Computed values

GFN1-xTB (tight binding) run on Si (silicon) (C2/m, monoclinic), biaxially strained by -0.8% in the (001) plane finished: total energy per atom referenced to zero strain = 1.157 meV/atom, mean in-plane normal stress in the tension-positive convention = -1.017 GPa
DFT-PBE run on MgCdSn2O6 (Cm, monoclinic), -2% uniaxial deformation along [100] finished: total energy per atom referenced to zero strain = 1.216 meV/atom, uniaxial stress (tension positive) = -1.267 GPa
PET-MAD-S 1.6+D3(BJ) (machine-learned potential) run on Li2CuSb (F-43m, cubic), biaxially strained by +2% in the (001) plane finished: total energy per atom referenced to zero strain = 2.554 meV/atom, mean in-plane normal stress in the tension-positive convention = 1.365 GPa
PET-OMAD-S (machine-learned potential) run on rutile (titanium dioxide), sheared by +0.75% between the [100] and [001] axes finished: total energy per atom referenced to zero strain = 0.206 meV/atom, shearing stress = 0.866 GPa
DFT (LDA) run on LiSi2N3 (Cmc21, orthorhombic), sheared by +2.25% between the [100] and [001] axes finished: total energy per atom referenced to zero strain = 1.591 meV/atom, shearing stress = 2.378 GPa
PET-OMAD-S (machine-learned potential) run on PbGeO3 (lead metagermanate) (Cm, monoclinic), -2% uniaxial deformation along [100] finished: total energy per atom referenced to zero strain = 0.739 meV/atom, uniaxial stress (tension positive) = -0.800 GPa
PBE+D3(BJ) run on Al2SeS (P-6m2, hexagonal), biaxially strained by +1.6% in the (0001) plane finished: total energy per atom referenced to zero strain = 4.288 meV/atom, mean in-plane normal stress in the tension-positive convention = 1.868 GPa
DFT-PBE run on Li2O (lithium oxide) (Fm-3m, cubic), biaxially strained by +1.2% in the (001) plane finished: total energy per atom referenced to zero strain = 1.202 meV/atom, mean in-plane normal stress in the tension-positive convention = 2.521 GPa
SevenNet-l3i5 (machine-learned potential) run on Zr3Cl4F2, sheet, -1.5% uniaxial strain in its plane, at right angles to a shortest lattice vector finished: total energy per atom referenced to zero strain = 1.381 meV/atom, in-plane uniaxial stress (+ tensile, − compressive) = -0.974 N/m
SevenNet-l3i5 (machine-learned potential) run on Ga2InAl2N5 (R3m, rhombohedral), biaxially strained by -2% in the (0001) plane finished: total energy per atom referenced to zero strain = 12.94 meV/atom, mean in-plane normal stress in the tension-positive convention = -10.89 GPa
DFT-PBEsol run on Fe2Co3Ni3 (Pmmm, orthorhombic), biaxially strained by +4.5% in the (001) plane (remark: doubtful) finished: total energy per atom referenced to zero strain = 24.63 meV/atom
PET-OMat-S (machine-learned potential) run on CuAu-ordered GaAlN2 (P-4m2, tetragonal), -2% uniaxial deformation along [001] finished: total energy per atom referenced to zero strain = 2.449 meV/atom, uniaxial stress (tension positive) = -3.450 GPa
DFT-r2SCAN run on Mg2Cd2SeTe3 (Cm, monoclinic), -0.8% uniaxial deformation along [001] finished: total energy per atom referenced to zero strain = 0.277 meV/atom, uniaxial stress (tension positive) = -0.307 GPa
DFT-PBEsol run on HfZrTi2Se8 (Pmm2, orthorhombic), biaxially strained by +1% in the (001) plane finished: total energy per atom referenced to zero strain = 2.719 meV/atom, mean in-plane normal stress in the tension-positive convention = 1.890 GPa
DFT-PBEsol run on MnFe5 (P-3m1, trigonal), biaxially strained by +0.75% in the (0001) plane (remark: doubtful) finished: total energy per atom referenced to zero strain = 1.761 meV/atom
PBE+D3(BJ) run on 1T-hafnium diselenide, biaxially strained by +1.5% in the (0001) plane finished: total energy per atom referenced to zero strain = 4.524 meV/atom, mean in-plane normal stress in the tension-positive convention = 1.998 GPa
SevenNet-l3i5 (machine-learned potential) run on CdMnTe2 (Cm), +3% uniaxial strain along [100] finished: total energy per atom referenced to zero strain = 2.973 meV/atom, uniaxial stress (tension positive) = 0.969 GPa
GFN1-xTB (tight binding) run on Ga3AlP3As (Cm, monoclinic), +2.4% biaxial strain parallel to (001), zero out-of-plane strain finished: total energy per atom referenced to zero strain = 11.38 meV/atom, mean in-plane normal stress in the tension-positive convention = 3.207 GPa
rigid-ion Morse (force field) run on GeSi3O8 (C2), -2.4% biaxial strain in the (100) plane finished: total energy per atom referenced to zero strain = 1.577 meV/atom, mean in-plane normal stress in the tension-positive convention = -0.796 GPa
DFT-PBEsol run on ScAlO3 (Cm), -0.75% biaxial strain in the (100) plane finished: total energy per atom referenced to zero strain = 0.898 meV/atom, mean in-plane normal stress in the tension-positive convention = -1.512 GPa
MEAM (force field) run on MnFeCo (I4mm), +3.38% shear strain between [100] and [001] finished: total energy per atom referenced to zero strain = 3.147 meV/atom, shearing stress = 2.552 GPa
DFT-PBE run on In2GaAsSb2 (Imm2), +0.75% uniaxial strain along [010] finished: total energy per atom referenced to zero strain = 0.348 meV/atom, uniaxial stress (tension positive) = 0.481 GPa
PET-MAD-S 1.6 (machine-learned potential) run on CoNi3Si8 (Pmmm, orthorhombic), biaxially strained by +2% in the (001) plane finished: total energy per atom referenced to zero strain = 9.034 meV/atom, mean in-plane normal stress in the tension-positive convention = 5.222 GPa
GFN1-xTB (tight binding) run on Ga6N5P (Cm, monoclinic), +4.5% biaxial strain parallel to (001), zero out-of-plane strain finished: total energy per atom referenced to zero strain = 33.99 meV/atom, mean in-plane normal stress in the tension-positive convention = 7.532 GPa